| formula | space group | functional | result |
|---|---|---|---|
| Ru2GeSi | Pmn2_1, #31 | DFT-PBEsol | electronic DOS in a window of about ±0.2 eV centered on the Fermi energy 0.703 states/eV per atom |
| As2AlNP2 | P3m1, #156 | DFT-PBE | electronic DOS in a window of about ±0.2 eV centered on the Fermi energy 0.370 states/eV per atom |
| Ti4CN3 | Pm-3m, #221 | RPBE | electronic DOS in a window of about ±0.2 eV centered on the Fermi energy 0.377 states/eV per atom; modulus of rigidity (Hill average) 196.5 GPa; modulus of elasticity (Hill average) 470.6 GPa; elastic stiffness c11 557.7 GPa; elastic stiffness c12 110.3 GPa; elastic stiffness c44 180.1 GPa |
| Li2NbSe2 | P-4m2, #115 | WC | electronic DOS in a window of about ±0.2 eV centered on the Fermi energy 1.058 states/eV per atom |